The (010) surface plane of Zr₅C₄N in #71 (t_film = 9.3 Å) was studied in r²SCAN+SOC, where its theoretical VBM–CBM gap equals 0.00 eV.
Sr₂RuNiSi₂ in #115 was studied in PBEsol+DMFT, where its theoretical VBM–CBM gap equals 0.00 eV.
Within GW (G0W0 from PBEsol), Sn₅GeSi₆N₁₆ in #1 is found to have a theoretical VBM–CBM gap of 2.98 eV.
Within r2SCAN, Hf₃Se₄ in #12 is found to have a theoretical VBM–CBM gap of 0.00 eV.
Within PBEsol, the (101̄0) surface plane of Rb₂AgCoCl₆ in #164 (t_film = 17.8 Å) is found to have a theoretical VBM–CBM gap of 0.77 eV.
The (001) surface plane of calcium nitride fluoride (Ca₂NF) in #227 (t_film = 7.4 Å) was studied in HSE06, where its theoretical VBM–CBM gap equals 2.02 eV.
Within rev-vdW-DF2, a sheet of Ni₅AsTe₂ in #139 (number of layers: 3) is found to have a theoretical VBM–CBM gap of 0.00 eV.
Within r²SCAN+SOC, Y₃PdCu₂ in #123 is found to have a theoretical VBM–CBM gap of 0.00 eV.
Within PBEsol+SOC, the (110) surface plane of HfNbMnCo in #216 (t_film = 4.3 Å) is found to have a theoretical VBM–CBM gap of 0.00 eV.
La₃AuZn₂ in #123 was studied in HSE06, where its theoretical VBM–CBM gap equals 0.00 eV.
The (112̄0) surface plane of CoPd₄Ni₃ in #156 (t_film = 6.6 Å) was studied in PBEsol, where its theoretical VBM–CBM gap equals 0.00 eV.
Co₅Ir₇ in #65 was studied in HSEsol (remark: doubtful: the cell isn't fully relaxed), where its theoretical VBM–CBM gap equals 0.00 eV.
The (100) surface plane of La₆AgGa in #139 (t_film = 8.0 Å) was studied in HSE06, where its theoretical VBM–CBM gap equals 0.00 eV.
Within PBEsol, the (101̄0) surface plane of AgCrTe₂ in #166 (t_film = 3.4 Å) is found to have a theoretical VBM–CBM gap of 0.00 eV.
Within r²SCAN+rVV10, Al₂GeSe in #122 is found to have a theoretical VBM–CBM gap of 1.48 eV.
AuAlClBr3 in P1 was studied in HSE06+D3, where its theoretical VBM–CBM gap equals 3.90 eV.
CaTi₂In₄ in #139 was studied in HSE03, where its theoretical VBM–CBM gap equals 0.00 eV.
Within PBEsol, InAl₂Ga₂BP₆ in #8 is found to have a theoretical VBM–CBM gap of 0.62 eV.
Within HSEsol, Pt₅GeP in #123 is found to have a theoretical VBM–CBM gap of 0.00 eV.
Within PBEsol, the (11-20) surface of Pt2AuZn7 in P3m1 (4.3 Å film) is found to have a theoretical VBM–CBM gap of 0.00 eV.
Within HSE06, the (001) surface plane of IrNiO₄ in #13 (t_film = 5.0 Å) (remark: doubtful) is found to have a theoretical VBM–CBM gap of 1.03 eV.
Within mBEEF, Nb2WGe6 in C222 is found to have a theoretical VBM–CBM gap of 0.00 eV.
Within HSE06, the (110) surface of LaInOSe2 in Aem2 (10.6 Å film) is found to have a theoretical VBM–CBM gap of 2.59 eV.
Within HSE06, SrAg₂SbAs in #129 is found to have a theoretical VBM–CBM gap of 0.00 eV.